Simulation summary

1. CoPtSi<sub>4</sub> (P4/mmm), (101) facet, d<sub>slab</sub> = 9.6 Å: DFT (PBEsol) specific surface energy 1.2 J m⁻²
2. ordered Hf<sub>0.5</sub>Zr<sub>0.5</sub>O<sub>2</sub> (P2<sub>1</sub>/m), (010) facet, d<sub>slab</sub> = 3.6 Å: SevenNet-0 (machine-learned potential) specific surface energy 0.8 J m⁻²
3. Au2Cu3 (C2/m), (001) surface, 11.1 Å film: EAM (force field) specific surface energy 1.5 J m⁻² [experimental value: Cu0.6Au0.4 (alloy): mean surface energy = 0.93 J/m² (1123 K)]
4. AlGaN<sub>3</sub>Sc (I4mm), (110) facet, d<sub>slab</sub> = 4.3 Å: CHGNet 0.3.0 (machine-learned potential) specific surface energy 0.4 J m⁻²
5. Al<sub>4</sub>Cu<sub>2</sub>Ni (R3m), (11-20) facet, d<sub>slab</sub> = 6.9 Å: MACE-MPA-0 (machine-learned potential) specific surface energy 1.2 J m⁻²
6. AuCuSn<sub>2</sub> (P-3m1), (11-20) facet, d<sub>slab</sub> = 8.6 Å: DFT (PBEsol) (remark: doubtful: it includes the strain energy of another functional's geometry) specific surface energy 0.9 J m⁻²
7. wurtzite gallium(III) antimonide, (11-20) facet, d<sub>slab</sub> = 6.5 Å: DFT-LDA (remark: doubtful: it includes the strain energy of another functional's geometry) specific surface energy 0.6 J m⁻²
8. Ge<sub>2</sub>PtTi (Pmn2<sub>1</sub>), (100) facet, d<sub>slab</sub> = 7.4 Å: DFT (PBE) (remark: doubtful: it includes the strain energy of another functional's geometry) specific surface energy 1.3 J m⁻²